| Formula | Space group | System | Functional | Remark | Result |
|---|---|---|---|---|---|
| low-density a-InGaZnO4 (5.53 g/cm³) with interstitial H | - | charge state -1, H forms a hydroxyl on an O with two Zn neighbours (1.94, 2.12 Å) and one In (2.32 Å), nearest other O 1.77 Å from H | DFT (r2SCAN) | a learned potential made the glass; this method's wavenumbers just missed their lab check | O-H stretching frequency in the harmonic approximation 3178 1/cm; d(O–H) 0.995 Å; Bader charge of H 0.61 e |
| diamond cubic Si | Fd-3m | Bi on Si's site next to interstitial Si, charge +1, Cs symmetry, atom: the defect's Si, with 6 Si and 1 Bi as neighbours | PBEsol at r2SCAN's lattice | - | Einstein frequency along the stiffest axis (all other atoms fixed, 64-site supercell, single k-point) 302 1/cm |
| aqueous cleavage of the Si-O bond of Si(OH)3-OB(OH)3⁻ (a cluster model of borosilicate glass) by HF with H3O⁺ | - | explicit solvation by 3 extra waters, 1 molar etchant in preassociated form, associative channel | ωB97M-V/SMD//B3LYP-D4 | this method missed its lab check; in ωB97M-V/SMD it lies below a neighboring minimum, so is no barrier from that side | ΔG of TS2 vs. separated reactants (H transfer, 25 °C) -5.1 kJ/mol; ΔG‡ of TS4 (H transfer) measured from the separated reactants at 25 °C -9.0 kJ/mol |
| zinc-blende GaSb | F-43m | C on Ga's site | r2SCAN+rVV10 | - | carbon Bader net charge at a total defect charge of 0 -1.00 e; carbon Bader net charge at a total defect charge of -1 -0.95 e |
| interstitial F in amorphous In-Ga-Zn oxide (In:Ga:Zn = 1:1:2) | - | at a site where it rests at charge -1 as a fluoride ion, with F bonded to Ga at 1.90 Å, In at 2.22 Å, Fermi level at the conduction band minimum, against ½F2 | HISS | a learned potential made the glass; not checked against measurements; one site in one model; includes a lasting rearrangement of the glass | charged-state formation energy (q = -1) -3.56 eV |
| H-transfer step from adsorbed HCOOH to the Ni(111) surface, HCOOH* → COOH* + H* | - | - | rev-vdW-DF2 | this method missed its lab check | reaction barrier measured from the adsorbed reactant 0.52 eV; transition-state energy relative to the gas-phase reactant -0.15 eV |
| GaAs | F-43m, #216 | ordered alloy with Mg substituting for 1 of 8 Ga atoms, Ga7MgAs8 (F-43m), uncharged cell, pure shear stress on (111) along [11-2], other stresses zero | DFT (r2SCAN) | not checked against measurements; earlier instabilities weren't tested | ideal shear strength (first maximum of the true stress) 4.93 GPa; shear strain (engineering) at peak stress 31.5 %; Δτ_ideal/τ_ideal(pure host) -22.4 % |
| gas-phase reaction Pt(EtCp)Me3 → Pt(EtCp)Me2 + Me | - | - | PBE0-D3(BJ) | not checked against measurements | bond dissociation enthalpy (BDE) at 298 K 211.6 kJ/mol; entropy change of the reaction at 298 K and 1 bar 178 J/(mol K) |
| monoclinic HfO2 | P21/c | W on Hf's site, with the pure elements as reservoirs | r2SCAN with HSE06 band edges | not checked against measurements | formation energy for EF in the middle of the band gap 5.60 eV; preferred defect charge q with the electron chemical potential at mid-gap 1 e |
| reaction N2H4* → NH2NH* + H* on Ru(0001) precovered with 0.6 cymene per nm² | - | 1.59 nm² cell, cymene: p-cymene | RPBE//rev-vdW-DF2 | any barrier to entering the layer is left out | transition-state energy relative to the gas-phase reactant 0.30 eV |
| amorphous SiO2 with 4.1 Si-CH3 per nm² | - | C atom (in C5H10O2; bonded to 3 H and C; one of 3 alike) of reacted tBuCOOH (turned into C6H13O2 (with CH3 from the slab, on Si)), coverage 0.69 per nm² | PBEsol ΔSCF on r2SCAN+rVV10 geometries | its lab check passed, but had no case like this; one small patch, and a learned potential made the glass; other products may be lower | C 1s BE (vs. E_vac of the adsorbate-free surface, one-point calibration to experiment) 289.44 eV |
| bare TiN(100) | - | reaction [C4H9S]* + MoF6 → F* + [C4H9S]MoF5 at a full inhibitor layer of butanethiol (bound by BuSH → C4H9S* + ½ H2; 5.6 per nm²), less one molecule per cell,, 1.78 nm² cell | r2SCAN+rVV10 | not checked against measurements; the reference layer relaxed to a lower form | overall energy change of reaction from isolated reactants to isolated products 0.23 eV |